## As0.05Te0.45Se0.5 glass
r2SCAN+rVV10 results
remark: a learned potential made the glass
mass density (ρ): 5.11 g/cm3

## non-crystalline Co0.62B0.13P0.25
r2SCAN results
remark: a learned potential made the glass
mass density (ρ): 7.317 g/cm3
average CN: 11
bond length averaged over all bonds: 2.391 Å
ΔE_f: -0.177 eV/atom

## Hf0.55Zr0.29Si0.16O2 glass
r2SCAN+rVV10 results
remark: a learned potential made the glass
mass density (ρ): 7.18 g/cm3

## CaO–Al2O3–SiO2–MgO glass (57.5 mol% CaO, 27.7 mol% Al2O3, 7.9 mol% SiO2, 6.9 mol% MgO)
r2SCAN+rVV10 results
remark: a learned potential made the glass
mass density (ρ): 2.92 g/cm3

## Hf0.55Sr0.29Al0.16O1.63 glass
r2SCAN+rVV10 results
remark: a learned potential made the glass
mass density (ρ): 7.038 g/cm3
elastic modulus (E): 108.370 GPa
average cation coordination number: 6.048
bond length averaged over all bonds: 2.226 Å
ΔE_f: -3.560 eV/atom

## Zr0.91Ta0.09O2.04 glass
r2SCAN+rVV10 results
remark: a learned potential made the glass
mass density (ρ): 5.86 g/cm3

## amorphous Al92Hf8 oxide
r2SCAN+rVV10 results
remark: a learned potential made the glass
mass density (ρ): 3.904 g/cm3
elastic modulus (E): 161.762 GPa
average cation coordination number: 4.791
bond length averaged over all bonds: 1.847 Å
ΔE_f: -3.265 eV/atom

## Si0.4Al0.33B0.27O1.7 glass
r2SCAN+rVV10 results
remark: a learned potential made the glass
mass density (ρ): 2.404 g/cm3
elastic modulus (E): 71.849 GPa
average cation coordination number: 3.818
bond length averaged over all bonds: 1.626 Å
ΔE_f: -2.895 eV/atom

## amorphous As32Ge32Se36
r2SCAN+rVV10 results
remark: a learned potential made the glass
mass density (ρ): 4.670 g/cm3
elastic modulus (E): 28.915 GPa
average CN: 2.977
bond length averaged over all bonds: 2.450 Å
ΔE_f: -0.046 eV/atom

## Ge0.13Se0.87 glass
r2SCAN+rVV10 results
remark: a learned potential made the glass
mass density (ρ): 4.19 g/cm3

## amorphous Ge15In15Te70
r2SCAN+rVV10 results
remark: a learned potential made the glass
mass density (ρ): 5.61 g/cm3

## Si0.85La0.15O1.93 glass
a learned potential results
mass density (ρ): 2.801 g/cm3
number density: 65.380 atoms/nm³
average cation coordination number: 4.356